DFT results

- intermetallic FeCo4Al5 (P4/mmm, tetragonal): DFT (r2SCAN) volume 11.6 Å^3/atom
- Nb2Ru6B (Fm-3m): r2SCAN+rVV10 total magnetic moment per atom 0.00 Bohr magnetons per atom
- Ta2NiB2 (P4/mbm): r2SCAN, for the best-conducting or the mean polarisation (remark: above a zero of ε1 at 1.15 eV that is too damped to count) lowest plasmon excitation energy (polarization-averaged or polarized along the best-conducting direction) 22.26 eV
- Ge(SeO3)2 (P21/c): DFT (r2SCAN) volume 14.2 Å^3/atom